First-principles data

CoMoAs2 in P63/mmc, (10-10) surface, 8.9 Å film
functional: DFT (r2SCAN)
calculated band-gap energy: 0.00 eV

ordered Hf0.25Zr0.75S1.5Se0.5 in P2/m, no. 10
functional: GAM
remark: doubtful: it includes the strain energy of another functional's geometry
ΔE_f: -1.05 eV atom⁻¹

V9Cu in Cmmm, (010) surface, 5.9 Å film
functional: DFT (r2SCAN)
WF: 4.71 eV

TiNbMo2N4 in P-6m2, no. 187
functional: MACE-MPA-0 (machine-learned potential)
lowest ω_opt(Γ) (< 0 if imaginary): 84.05 cm⁻¹

Rh7Sn in Fm-3m, no. 225, Pb substitutional on Sn (Pb_Sn), 1 in 4
functional: r²SCAN+SOC
D(E) averaged from about 0.4 eV below to about 0.4 eV above E_F: 1.056 states/eV per atom

Ti4Pd5Zn in P4/mmm
functional: DFT (r2SCAN)
a-axis length: 2.825 Å
c: 18.83 Å

Ca2PtAu in P21/m, no. 11, (110) surface, 10.2 Å film
functional: optB88-vdW
remark: doubtful: it includes the strain energy of another functional's geometry
surface energy: 1.18 J m⁻²

RuPtNi2Al4 in P4/mmm, no. 123, neutral Pt on the Al site (Pt_Al), 32-atom cell
functional: DFT (r2SCAN)
D(E) averaged from about 0.4 eV below to about 0.4 eV above E_F: 0.362 states/eV per atom

Pb2O3 in Pnma, (001) surface, 8.8 Å film
functional: DFT-PBEsol
E_vac − E_VBM: 5.15 eV

YFe2BSi in I4mm, no. 107, (100) surface, 3.7 Å film
functional: PET-OMat-S (machine-learned potential)
surface energy: 1.90 J m⁻²

Pa3P4 in I-43d, no. 220, As substitutional on P (As_P), 1 in 16
functional: PET-OMat-S (machine-learned potential)
energy of substitution: 0.49 eV

Ti3Cr2Si3 in P63/mcm, no. 193, neutral Si-site vacancy (V_Si), 32-atom cell
functional: DFT (r2SCAN)
remark: doubtful: the average over energy may be far from the value at the Fermi level itself, and can even change the other way
D(E) averaged from about 0.4 eV below to about 0.4 eV above E_F: 0.680 states/eV per atom

Na2Li2CaBi2 in R-3m, no. 166, (11-20) surface, 4.9 Å film
functional: hybrid DFT (HSE06)
mean nearest-neighbor separation: 2.942 Å
slab thickness d between the centres of the outermost atoms: 2.850 Å
smallest interatomic separation: 2.818 Å

TaMo15 in Pm-3m, no. 221, neutral Ta on the Mo site (Ta_Mo) (site 1 of 4), 32-atom cell, Ta-rich
functional: hybrid DFT (HSE06)
remark: doubtful: it includes the strain energy of another functional's geometry
formation enthalpy: -0.70 eV

MoW5S3Te9 in P3, no. 143, close pair
functional: B3LYP
remark: doubtful
calculated largest spacing between adjacent energy levels near the Fermi level: 0.956 eV
calculated HOMO-LUMO energy gap ΔE_HL: 0.956 eV

Ge3SeS2 in Ima2
functional: PET-MAD-S 1.6 (machine-learned potential)
remark: doubtful: it includes the strain energy of another functional's geometry
mixing energy relative to GeS and GeSe in the Amm2 structure: 2.247 meV per atom